DFT results

SrCaI₃Br (C2/m, #12) was studied in HLE17, where its hole effective mass (harmonic mean over directions) equals 1.184 m_0. the lithium hafnium rhodium germanide LiHfRhGe (F4̄3m, #216) was studied in DFT (PBEsol) (remark: doubtful: two programs disagree under PBEsol), where its hole effective mass (harmonic mean over directions) equals 0.874 m_0. Within r2SCAN meta-GGA, Na₂ZnSnSeS₃ (Cm, #8) (remark: doubtful) is found to have a hole effective mass (harmonic mean over directions) of 1.351 m_0. Within DFT (PBEsol), the rubidium barium magnesium antimonide Rb₂BaMgSb₂ (P4̄m2, #115) is found to have a hole effective mass (harmonic mean over directions) of 2.186 m_0, a G_Hill of 8.06 GPa, a polycrystalline Young's modulus (Hill) of 21.02 GPa, an elastic stiffness c11 of 30.16 GPa and an elastic stiffness c12 of 13.23 GPa. Within r2SCAN meta-GGA, LaBiO₂S (P2₁/m, #11) (remark: doubtful) is found to have a hole effective mass (harmonic mean over directions) of 1.428 m_0. Sr3As2P (P-62m) was studied in HSE06 hybrid DFT, where its hole effective mass (harmonic mean over directions) equals 0.559 m_0. Within mTASK, BaSe3 (Cmcm) is found to have a hole effective mass (harmonic mean over directions) of 0.884 m_0. LiScI4 (P2/m) was studied in r²SCAN+D3(BJ) (remark: doubtful), where its hole effective mass (harmonic mean over directions) equals 0.946 m_0. the potassium lithium lead oxide K₂Li₂PbO₄ (C2/m, #12) was studied in rSCAN, where its hole effective mass (harmonic mean over directions) equals 2.872 m_0. Within DFT (PBEsol), Ca₂AsF (Pmmn, #59) is found to have a hole effective mass (harmonic mean over directions) of 0.303 m_0, a G_Hill of 31.22 GPa, a polycrystalline Young's modulus (Hill) of 78.67 GPa, a highest Γ-point phonon frequency of the simulation cell of 320.9 cm^-1, an isotropic Poisson ratio (VRH) of 0.260 and a polycrystalline longitudinal sound velocity of 5.388 km s⁻¹. Ti2N2O (Cmc21) was studied in DFT (PBEsol) (remark: doubtful), where its hole effective mass (harmonic mean over directions) equals 1.931 m_0. BiSb₃Se₄Te₂ (Cm, #8) was studied in rVV10 (remark: doubtful: the gap is so narrow that the bands may be inverted), where its hole effective mass (harmonic mean over directions) equals 0.154 m_0. Cu₂Al₂SeSTe₂ (C2, #5) was studied in SCAN, where its hole effective mass (harmonic mean over directions) equals 0.370 m_0. Within OFR2, Ca2MgCrO6 (I4/m) (remark: doubtful) is found to have a hole effective mass (harmonic mean over directions) of 2.335 m_0. MgGa2SeSTe2 (P1) was studied in DFT (PBEsol), where its hole effective mass (harmonic mean over directions) equals 0.287 m_0, its G_Hill equals 17.75 GPa, its polycrystalline Young's modulus (Hill) equals 45.34 GPa, its isotropic Poisson ratio (VRH) equals 0.277 and its polycrystalline longitudinal sound velocity equals 3.541 km s⁻¹. SbSeI (P6₃mc, #186) was studied in r²SCAN+D3(BJ), where its hole effective mass (harmonic mean over directions) equals 0.855 m_0.